Calculated properties

Task: estimate the PBEsol on HSE06 geometries result for an N dangling bond (backed by three Al) with S in place of the N (charge 0; 0.7 Å into the Al0.25Ga0.75N from the interface at the N face (000-1) of Al0.25Ga0.75N; nearest its centre are S at 0.0 Å, Al at 2.2 Å and Al at 2.2 Å) in a stack of Al₂O₃ film on the Al₀.₂₅Ga₀.₇₅N(0001) substrate (remark: atoms' shifts narrowly missed their lab check; one small model of the interface; the glass has partly ordered).
Answer: defect-induced initial-state Al 2p binding-energy shift averaged over 3 atoms 2.2 Å from the defect center 0.08 eV, change in initial-state O 1s binding energy caused by the defect at one atom 2.9 Å from its centre -0.20 eV, change in initial-state O 1s binding energy caused by the defect at one atom 3.0 Å from its centre -0.16 eV, defect-induced initial-state N 1s binding-energy shift averaged over 6 atoms 3.2 Å from the defect center -0.01 eV, change in initial-state O 1s binding energy caused by the defect at one atom 3.3 Å from its centre -0.09 eV and defect-induced initial-state N 1s binding-energy shift averaged over 3 atoms 3.4 Å from the defect center 0.12 eV